clean TiN(100), reaction MoCp2H2 → MoH2(C5H5)* + C5H5* (MoCp2H2 = bis(cyclopentadienyl)dihydridomolybdenum) at a full inhibitor layer of butanethiol (bound by BuSH → C4H9S* + ½ H2; 5.6 per nm²), less one molecule per cell,, 1.78 nm² of surface per supercell by optB88-vdW//r2SCAN+rVV10 (remark: not checked against measurements; from a constrained structure, not a true saddle; the inhibitors move aside, over an unknown barrier; the reference layer relaxed to a lower form) → transition-state energy (relative to the separated reactants) 2.88 eV, activation barrier (from the adsorbed state) 3.55 eV, shift of the transition-state energy by the inhibitor (inhibited less uninhibited surface, each at its best site) 4.83 eV
a-InGaZnO4 cooled at a rate of 270 × 10¹² K/s, O atom (bonded to 2 In and 1 Ga; 3.69 Å from the defect) at interstitial H (charge -1; as a hydroxyl; nearest metals Ga at 2.5 Å, Zn at 2.6 Å, Zn at 2.7 Å, In at 2.7 Å and Zn at 2.8 Å) by HSE06 on r2SCAN geometries (remark: such values missed their lab check; a learned potential made the glass; it may ionize in a larger cell; metals trap two of the electrons, and in HSE06 such forms are almost never as stable as charge +1; includes a lasting rearrangement of the glass) → quadrupole coupling C_Q of ¹⁷O 4.15 MHz